Calculated properties

In$_3$GaSe$_4$, 2D sheet | PBEsol+D3 | calculated largest energy gap near the Fermi level: 1.761 eV | calculated highest occupied to lowest unoccupied eigenvalue gap: 1.761 eV
rhombohedral YBiGa$_2$O$_6$ (R3, No. 146) | HSE06@PBE | calculated largest energy gap near the Fermi level: 4.008 eV | calculated highest occupied to lowest unoccupied eigenvalue gap: 4.008 eV
orthorhombic lanthanum gallate (LaGaO$_3$) (Imma, No. 74), Ti at the La position (TiLa), 1 in 6 | r2SCAN0 (remark: doubtful) | calculated largest energy gap near the Fermi level: 4.317 eV [measured: undoped LaGaO3 (orthorhombic perovskite, Pnma): band gap 4.4 eV]
trigonal GeSiC$_2$ (P3m1, No. 156), neutral vacancy on the C sublattice (VC) (next to 4 Ge), 32-atom cell | HSE06 | calculated largest energy gap near the Fermi level: 0.607 eV | calculated highest occupied to lowest unoccupied eigenvalue gap: 0.000 eV